{"formula": "amorphous InGaZnO4 generated with a cooling rate of 3 K/ps", "case": "O atom (bonded to 2 In and 2 Ga; 3.10 Å from the defect) at an O vacancy (charge +2; the missing O was bonded to 3 In; nearest metals In at 2.3 Å, In at 2.6 Å, In at 2.7 Å, Ga at 2.8 Å and Ga at 3.1 Å)", "xc": "r2SCAN meta-GGA", "remark": "such values missed their lab check; a learned potential made the glass", "¹⁷O quadrupole coupling C_Q (eQV_zz/h) [MHz]": -2.01, "quadrupole asymmetry parameter η": 0.75}
{"formula": "gas-phase dissociation SiHMeCl2⁻ → SiHCl2⁻ + CH3", "xc": "ωB97M-V//ωB97X-D3(BJ)", "remark": "not checked against measurements; the ion is at best metastable", "D(0 K) [eV]": 1.59}
{"formula": "amorphous Al2O3 with 7.2 OH/nm²", "case": "band of the bend of OH bonded to Al (the lower in wavenumber of 2 such; one mode per cell), 1.1 nm² cell", "xc": "r2SCAN+rVV10", "remark": "not checked against measurements; one small patch, and a learned potential made the glass; less sure, as it couples to atoms that were held", "infrared band strength per cell for out-of-plane polarisation [km/mol]": 46}
{"formula": "cubic InP", "sg": "F-43m, No. 216", "case": "interstitial Sn, in the lowest form on its migration path", "xc": "DFT (PBEsol)", "remark": "a rival form or path lies close; the same calculation in r2SCAN missed its lab check", "relaxation volume of the defect with charge +2, electron chemical potential at the VBM [Å^3]": 35.6, "relaxation volume in charge state +2 with the Fermi level at the conduction band minimum [Å^3]": 61.3}
{"formula": "polar orthorhombic ZrO2 (space group Pca2_1) with 3.12% of the cations replaced by Al and 3.12% by Ta", "case": "stress-free, one quasi-random Zr30AlTaO64 cell, uniform polarization reversal through the tetragonal structure", "xc": "r2SCAN+rVV10", "mean anion shift relative to the cation sublattice [Å]": 0.543, "average effective charge carried by an anion during switching [e]": -1.97}
{"formula": "HfSiO4", "sg": "I41/amd", "case": "As on Si's site", "xc": "DD-RSH-CAM", "remark": "this charge state isn't settled", "As–O nearest-neighbour bond length for charge +1 [Å]": 1.65, "displacement of As from the lattice site in charge state +1 [Å]": 0.00, "As–O nearest-neighbour bond length for charge -1 [Å]": 1.79, "displacement of As from the lattice site in charge state -1 [Å]": 0.39, "As–O nearest-neighbour bond length for charge -3 [Å]": 1.87, "displacement of As from the lattice site in charge state -3 [Å]": 0.88}
{"formula": "gas-phase dissociation AlH2(NEtMe) → AlH(NEtMe) + H", "xc": "B2GP-PLYP-D3(BJ)//ωB97X-D3(BJ)", "remark": "not checked against measurements", "bond dissociation energy (BDE) at 0 K [eV]": 3.58}
{"formula": "Ge(110) with H termination away from the reaction site", "case": "reaction BH3(g) → BH2* + H* (dissociative adsorption) at two bonded surface atoms (bare Ge and bare Ge), 1.36 nm² cell", "xc": "rev-vdW-DF2//r2SCAN+rVV10", "remark": "r2SCAN+rVV10 missed its lab check on barriers", "activation energy from the start of the reaction path [eV]": 0.29, "TS energy vs. separated reactants [eV]": -0.68, "reverse activation energy [eV]": 0.35}
{"formula": "In-Ga-Zn oxide (amorphous, 4:1:1 metal atomic ratio)", "case": "In atom (neighbours O at 2.04, 2.07, 2.12, 2.17 and 2.18 Å; nearest metal Zn at 2.98 Å; 2.54 Å from the defect) at interstitial H (charge +1; as a hydroxyl; nearest metals Ga at 2.5 Å, In at 2.5 Å, In at 2.5 Å, Zn at 2.7 Å and In at 3.3 Å)", "xc": "LAK ΔSCF on r2SCAN geometries", "remark": "not checked against measurements; a learned potential made the glass; without the cell's charged background, about 0.2 eV higher per unit of positive charge", "ΔBE(In 3d) relative to the In mean in the defect-free film [eV]": 0.29}
{"formula": "aqueous cleavage of the Ti-N bond of Ti(OH)3-NHTi(OH)3 (a cluster model of the oxidised surface of a nitride of Ti) by HO2⁻ (keeping its O-O bond)", "case": "3 further explicit waters, etchant at 1 mol/L, a path on which the metal first binds the new group", "xc": "PBE0-D3(BJ)/SMD//B3LYP-D4", "remark": "this method missed its lab check; includes the metal's uptake of water; the metal may hold too few waters; forms with a further bridge, which can be much lower, were left out", "ΔG_RC relative to isolated reactants (T = 25 °C) [kJ mol⁻¹]": -64.0, "relative Gibbs energy of TS1 (Ti-O formation, 25 °C, separated reactants taken as zero) [kJ mol⁻¹]": -34.8, "Gibbs free energy at 25 °C of intermediate Int1 (after the metal binds a new ligand other than water, before bond cleavage) referenced to the infinitely separated reactants [kJ mol⁻¹]": -49.6, "TS2 free energy vs. free reactants (2 H transfers, 25 °C) [kJ mol⁻¹]": -40.3, "ΔG(IM2) relative to isolated reactants (bond unbroken, new metal-bound group other than H₂O, T = 25 °C) [kJ mol⁻¹]": -59.3, "free energy at 25 °C of the third activated complex (cleavage of the Ti-N bond) with the separated reactants taken as zero [kJ mol⁻¹]": -61.3}
{"formula": "c-Si", "case": "substitutional Pt dopant", "xc": "HSE06 hybrid DFT", "Pt–Si nearest-neighbour bond length for charge +1 [Å]": 2.37, "displacement of Pt from the lattice site in charge state +1 [Å]": 0.07, "Pt–Si nearest-neighbour bond length for charge 0 [Å]": 2.32, "displacement of Pt from the lattice site in charge state 0 [Å]": 0.22, "Pt–Si nearest-neighbour bond length for charge -1 [Å]": 2.32, "displacement of Pt from the lattice site in charge state -1 [Å]": 0.20}
{"formula": "amorphous SiO2 with 4.1 OH groups/nm²", "case": "Zr atom (in C11H24N3Zr; bonded to 3 N and 5 C, and to O of the surface) of reacted ZrCp(NMe2)3 (turned into C11H24N3Zr (with H from the slab, on O)), coverage 0.69 per nm²", "xc": "HSE06 ΔSCF on r2SCAN+rVV10 geometries", "remark": "not checked against measurements; one small patch, and a learned potential made the glass; the surface is metastable, as it has a lower form; other products may be lower; less sure for a transition metal in a compound", "core-level Zr 3d5/2 binding-energy shift (relative to Zr bonded to 3 N and 5 C in gaseous ZrCp(NMe2)3) [eV]": 0.50}
{"formula": "adsorbate-free Mo (110) facet", "case": "Cl atom (in Cl3W; bonded to W, and to 2 Mo of the surface; Cl-W 2.68 Å, Cl-surface Mo 2.60 to 2.68 Å) of the adsorbed product of the step WCl4* → WCl3* + Cl* (earlier: WCl5 dissociates at its bond to Cl), coverage 0.89 per nm²", "xc": "r2SCAN ΔSCF on r2SCAN+rVV10 geometries", "remark": "not checked against measurements; the product may have lower forms", "Cl 2p3/2 XPS chemical shift referenced to Cl bonded to H in the free HCl molecule after addition of the adsorbate-free surface's work function [eV]": -3.87, "Cl 2p3/2 binding-energy shift excluding final-state relaxation, relative to Cl bound to H in gaseous HCl and aligned to the vacuum level by adding the adsorbate-free work function [eV]": 0.53, "final-state contribution to the Cl 2p3/2 core-level shift relative to Cl bonded to H in gas-phase HCl, with the work function of the adsorbate-free surface added [eV]": -4.40}
{"formula": "gaseous LuMe2", "case": "name: dimethyllutetium", "xc": "ωB97M-V//ωB97X-D3(BJ)", "Lu 6s AO contribution to the ionized MO (vertical ionization) [%]": 58, "Lu 5d AO contribution to the ionized MO (vertical ionization) [%]": 15, "C 2p AO contribution to the ionized MO (vertical ionization) [%]": 6, "weight of the vertical-ionisation hole orbital outside the span of the occupied free-atom shells [%]": 17, "root-mean-square radius of the orbital emptied on vertical ionisation [Å]": 2.0}
{"formula": "WSi2", "sg": "I4/mmm, No. 139", "case": "off-center H on W's site", "xc": "RPBE + defect scattering theory", "remark": "not checked against measurements; only the initial slope, as a whole at.% may add far less; spin-orbit coupling would change it", "Tr(Δρ_0)/(3c) (c → 0) [μΩ cm per at.%]": 61.5}
{"formula": "fluorine incorporated in place of oxygen in an amorphous In-Ga-O network (In-to-Ga ratio of 1 to 1)", "case": "at an O site originally bonded to Ga at 1.84 Å, In at 2.02 Å, In at 2.21 Å", "xc": "DD-PBE0", "remark": "a learned potential made the glass; not checked against measurements; one site in one model", "E_CBM - E(+1/−1) [eV]": -0.24}
{"formula": "polar orthorhombic (Pca21) HfO2 with Gd on 3.12% of the cation sites and Nb on 3.12% of the cation sites", "case": "stress-free, one quasi-random Hf30GdNbO64 cell, uniform polarization reversal with oxygen crossing the cation planes, through Pbcm", "xc": "r2SCAN+rVV10", "mean anion shift relative to the cation sublattice [Å]": 0.689, "average effective charge carried by an anion during switching [e]": -2.04}
{"formula": "tetragonal Hf0.5Zr0.5O2 (P42/nmc) whose O sites are 1.56% vacant, uncompensated", "case": "clamped to the polar phase's (001) plane at -2% biaxial strain, in its own lowest orientation, one quasi-random Hf16Zr16O63 cell", "xc": "r2SCAN+rVV10", "remark": "not checked against measurements", "direction-averaged optical permittivity": 5.12}
{"formula": "a single Ru adatom at a close-packed step of W(110)", "xc": "transition-state theory on r2SCAN+rVV10", "remark": "this method missed its lab check on barriers; the slab's magnetism may be an artefact; the prefactor is assumed, and may be tenfold off", "per-path rate constant for interlayer exchange down the step at 25 °C [s⁻¹]": 8.7e-16, "per-path rate constant for interlayer exchange down the step at 100 °C [s⁻¹]": 2.7e-10, "per-path rate constant for interlayer exchange down the step at 250 °C [s⁻¹]": 0.00050, "per-path rate constant for interlayer exchange down the step at 400 °C [s⁻¹]": 1.5}
{"formula": "gaseous VI3", "case": "name: vanadium triiodide", "xc": "binary-encounter-Bethe (BEB) theory on Hartree-Fock orbitals with an ωB97M-V threshold", "remark": "not checked against measurements; its ionization threshold is unsure; Hartree-Fock's electronic state may differ from DFT's", "total cross section for ionization by electron impact at 70 eV [Å²]": 17.8, "total cross section for ionization by electron impact at 100 eV [Å²]": 16.4, "total cross section for ionization by electron impact at 200 eV [Å²]": 12.1, "total cross section for ionization by electron impact at 500 eV [Å²]": 6.78, "total cross section for ionization by electron impact at 1000 eV [Å²]": 4.03}
{"formula": "atomic P overlayer on Si-terminated IrSi(011), with axes b < a < c", "case": "1.57 nm² cell", "xc": "rev-vdW-DF2", "work function at a coverage of 10.2 per nm² [eV]": 4.91, "average net Bader charge on each adsorbate at 10.2 nm^-2 [e]": -0.12, "work function at a coverage of 10.8 per nm² [eV]": 4.96, "average net Bader charge on each adsorbate at 10.8 nm^-2 [e]": -0.12, "work function at a coverage of 15.3 per nm² [eV]": 4.93, "average net Bader charge on each adsorbate at 15.3 nm^-2 [e]": -0.10}
{"formula": "wurtzite GaN", "sg": "P63mc", "case": "Si on N's site, net spin 1 μB at charge +2 and 2 μB at charge +1, in a metastable form at charge +1", "xc": "DD-r2SCAN", "remark": "it has rearranged away from the named sites; one charge is never the lowest (negative U); the same atoms are lower as another defect; such values missed their lab check", "structural relaxation energy of the q = +2 state from the atomic positions of the q = +1 state [eV]": 0.69, "Huang–Rhys factor in charge state +2, starting from the geometry of charge state +1": 27, "effective phonon energy at charge +2, +2/+1 configuration coordinate [meV]": 21, "structural relaxation energy of the q = +1 state from the atomic positions of the q = +2 state [eV]": 0.85, "Huang–Rhys factor in charge state +1, starting from the geometry of charge state +2": 30, "effective phonon energy at charge +1, +2/+1 configuration coordinate [meV]": 25}
{"formula": "clean Si0.5Ge0.5(001)-2×1", "case": "band of the bend of SiH bonded to Ge and two Si (2 modes per cell) at the reacting site after the step AsH3(g) → AsH2* + H* (at the two atoms of one dimer (bare Si and bare Si)), 2.5 nm² cell", "xc": "rev-vdW-DF2", "remark": "the product may have lower forms", "intensity-weighted band centre (harmonic) [1/cm]": 588}
{"formula": "Ge–H bond cleavage in Ge(OH)3-H by HF2⁻ in aqueous solution", "case": "3 further explicit waters, etchant at 1 mol/L, associative path", "xc": "DLPNO-CCSD(T)/CBS//B3LYP-D4 plus ωB97M-V/SMD solvation", "remark": "this method missed its lab check", "ΔG_RC relative to isolated reactants (T = 25 °C) [kJ mol⁻¹]": 14.5, "relative Gibbs energy of TS1 (Ge-F formation, 25 °C, separated reactants taken as zero) [kJ mol⁻¹]": 39.3, "G_rel of the intermediate (adduct, 25 °C, separated reactants as reference) [kJ mol⁻¹]": 39.8, "relative Gibbs energy of TS2 (Ge-H cleavage and H transfer, 25 °C, separated reactants = 0) [kJ mol⁻¹]": 128.3, "relative Gibbs energy of the post-reaction complex (25 °C, separated reactants as zero) [kJ mol⁻¹]": -23.0}